Calculated properties

Formula & Space group & System & Theory & Remark & Result & experiment \\
\hline
NaCuGaS3 & Imm2 & - & DFT (PBE) & - & mean atomic volume 18.7 Å3/atom & - \\
Si7C6Ge & R3m & at p = 8 GPa & GFN1-xTB (tight binding) & - & density of states within about 0.4 eV of the Fermi energy 0.167 states/eV per atom & - \\
γ′-Ni3Al & Pm-3m & - & RPBE & - & mean atomic volume 11.6 Å3/atom & - \\
TiN & P6_3/mmc & keeping the ZrN lattice & MACE-MPA-0 (machine-learned potential) & - & bulk modulus K 68 GPa & unstrained TiN (cubic, Fm-3m): bulk modulus 325 GPa \\
Sr3ZrSn2O9 & Cmmm & - & r²SCAN+rVV10 & doubtful: it includes the strain energy of another functional's geometry & enthalpy of formation -2.94 eV/atom & - \\
TaNb2VO10 & Amm2 & - & DFT (PBE) & doubtful & effective mass of electrons 1.17 m_0 & - \\
MoSTe & - & nanosheet, biaxially strained in plane by +3% & DFT-LDA & - & lowest q = 0 optical phonon frequency ν_opt (minus sign if imaginary) 161.8 cm-1 & - \\
SiO2 & P6222 & - & DFT (PBEsol) & doubtful: the cell is unstable against strain in DFT & elastic constant C11 195.9 GPa; elastic constant C12 85.65 GPa; elastic constant C13 116.8 GPa; elastic constant C33 194.3 GPa; elastic constant C44 -5.25 GPa & C11 116.6 GPa (β-quartz), C12 16.7 GPa (β-quartz, single crystal), C13 32.8 GPa (β-quartz), C33 110.4 GPa (β-quartz), C44 36 GPa (β, hexagonal, single crystal, adiabatic, high-temperature phase) \\
GaAlP2 & P3m1 & - & DFT-LDA & - & mean atomic volume 20.1 Å3/atom & - \\
InGaAlP3 & Imm2 & +3% biaxial strain in the (001) plane & DFT (PBE) & - & theoretical minimum direct band gap 1.275 eV & - \\
TiMoN2 & P4/mmm & - & DFT (PBEsol) & without LO-TO splitting & top zone-centre optical mode 519 cm-1 & - \\
LaLuTa2O8 & C2 & (100) plane strained biaxially by -3.6%, remaining dimensions unchanged & r²SCAN+rVV10 & - & harmonic mean of the directional hole effective masses 2.340 m_0 & - \\